{"formula": "K3Au3Br8 (potassium gold bromide)", "sg": "C2/c, no. 15", "xc": "r2SCAN+rVV10", "G [GPa]": 6, "tensile modulus [GPa]": 15}
{"formula": "Th2InTe", "sg": "Cmcm", "xc": "r2SCAN+rVV10", "mean atomic volume [Å³/atom]": 31}
{"formula": "NbSb3O8", "sg": "P-1, no. 2", "xc": "DFT (r2SCAN)", "shallow-acceptor binding energy (hydrogenic effective-mass model) [meV]": 22.9, "effective acceptor Bohr radius aA [angstrom]": 8.4, "hydrogenic donor binding energy [meV]": 6.6, "hydrogenic donor radius [angstrom]": 29.0, "static permittivity εs in the screened Coulomb potential of a point charge": 38.7}
{"formula": "Cs2NaCrF6 (cesium sodium chromium fluoride)", "sg": "Fm-3m, no. 225", "xc": "r2SCAN+U", "ΔEf [eV/atom]": -3.1}